First-principles data

dried a-SiO2 with strained, exposed Si sites and 1.4 free OH/nm², reaction O-H* + RuCp2 → O-Ru(C5H5)* + CpH (RuCp2 = bis(cyclopentadienyl)ruthenium), supercell area of 1.45 nm²
functional: ωB97M-V//r²SCAN+rVV10
remark: not checked against measurements; one patch of a glass that a learned potential made; the slab has a lower form
reaction energy (from the separated reactants to the adsorbed products): 0.63 eV
reaction energy (from the separated reactants to the separated products): 2.07 eV
desorption energy of the gaseous product: 1.44 eV

surface-hydroxylated (-111)-oriented monoclinic HfO2 carrying 2.3 terminally bound and 2.3 bridged OH per nm², HfCl4 adsorbed on a full inhibitor layer of aniline (bound by aniline + OH* → C6H6N* + H2O; 4.6 per nm²), less one molecule per cell,, supercell area of 1.31 nm²
functional: rev-vdW-DF2//r²SCAN+rVV10
remark: not checked against measurements
molecular adsorption energy (negative if bound): -0.54 eV

clean TiN (100) facet, reaction [C8H17O3P]H* + MoO2Cl2 → [C8H17O3P]MoOCl2(OH)* at a full inhibitor layer of octylphosphonic acid (bound by OctPO3H2 → PC8H18O3* + ½ H2; 5.0 per nm²), 1.78 nm² slab cell, gas phase at 10 Pa
functional: transition-state theory on optB88-vdW//r²SCAN+rVV10
remark: not checked against measurements; from a constrained structure, not a true saddle; the product can fall back, so it assumes a further step that takes 1 s; the top may be a constrained point on the way into the layer; the top may be too high; with estimated vibrations
log10 of the net rate per site in s⁻¹, ignoring competing reactions (250 °C): -1.8
log10 of the net rate per site in s⁻¹, ignoring competing reactions (400 °C): -4.0
log10 of the net rate per site in s⁻¹, ignoring competing reactions (550 °C): -5.8